Compound  Case  Functional  Remark  Minimum energy thermochemically required for the reaction at 0 K [eV]
gas-phase dissociative ionization e⁻ + SiH2Ph → SiH2⁺ + Ph + 2 e⁻  -  PBE0-D3(BJ)//ωB97X-D3(BJ)  not checked against measurements  12.33
gas-phase dissociative ionization e⁻ + ZnEt(NHMe) → ZnEt + NHMe⁺ (rearranged) + 2 e⁻  -  CCSD(T)//ωB97X-D3(BJ)  not checked against measurements  9.31
gas-phase dissociative electron attachment e⁻ + TaCl5(NMe3) → TaCl5⁻ + NMe3  -  r2SCAN-D4//ωB97X-D3(BJ)  not checked against measurements  -1.37
gas-phase dissociative ionization e⁻ + AlH2(NMe3) → AlH(NMe3)⁺ + H + 2 e⁻  -  B2GP-PLYP-D3(BJ)//ωB97X-D3(BJ)  not checked against measurements  8.59
dissociative electron ionisation of isolated SnF4(NH3) (products: SnF4, NH3⁺, 2 e⁻)  -  ωB97M-V//ωB97X-D3(BJ)  not checked against measurements  11.30
gas-phase dissociative electron attachment e⁻ + CH2(SiMe3)2 → (CH3)3SiCH2Si(CH2)(CH3)2⁻ + H  parent molecule: bis(trimethylsilyl)methane  ωB97M-V//ωB97X-D3(BJ)  not checked against measurements  3.22
process SnH(SiH3)(g) + e⁻ → Sn(SiH3)(g) + H⁺(g) + 2e⁻  -  r2SCAN-D4//ωB97X-D3(BJ)  not checked against measurements  16.10
dissociative electron ionisation of isolated SnCl3(NH2) (products: SnCl3, NH2⁺, 2 e⁻)  -  B2GP-PLYP-D3(BJ)//ωB97X-D3(BJ)  not checked against measurements  14.06
gas-phase dissociative ionization e⁻ + BMe2F → BMeF⁺ + CH3 + 2 e⁻  -  PBE0-D3(BJ)//ωB97X-D3(BJ)  not checked against measurements  11.40
dissociative attachment of a free electron to MoBr5 (gas phase, products MoBr4⁻ and Br)  -  CCSD(T)//ωB97X-D3(BJ)  not checked against measurements; a large triples correction  -1.66
gas-phase dissociative ionization e⁻ + SeCl(NEtMe) → Se(NEtMe)⁺ + Cl + 2 e⁻  -  r2SCAN-D4//ωB97X-D3(BJ)  not checked against measurements  10.19
the gas-phase dissociative electron attachment e⁻ + WCp(CO)2 → W(CO)2⁻ + Cp  -  PBE0-D3(BJ)//ωB97X-D3(BJ)  not checked against measurements; a ground state's spin is unsure  3.23
gas-phase dissociative electron attachment e⁻ + Si(NMe2)(OMe)2 → Si(NMe2)(OMe) + OCH3⁻  -  CCSD(T)//ωB97X-D3(BJ)  not checked against measurements  1.24
dissociative electron ionisation of isolated VO(OH) (products: VO, OH⁺, 2 e⁻)  -  B2GP-PLYP-D3(BJ)//ωB97X-D3(BJ)  not checked against measurements  17.39
process YH2(g) + e⁻ → YH(g) + H⁺(g) + 2e⁻  -  B2GP-PLYP-D3(BJ)//ωB97X-D3(BJ)  not checked against measurements  16.09
gas-phase dissociative ionization e⁻ + Si(OH)2(OEt) → Si(OH)2 + OEt⁺ (rearranged) + 2 e⁻  -  r2SCAN-D4//ωB97X-D3(BJ)  not checked against measurements  9.35